{"formula": "monoclinic K2SnZn2Te4", "sg": "C2/m, No. 12", "xc": "DFT-LDA", "average volume per atom [Å3/atom]": 30.4}
{"formula": "hexagonal HfZrCSb", "sg": "P6_3mc, No. 186", "xc": "PET-OMat-S (machine-learned potential)", "average volume per atom [Å3/atom]": 17.8}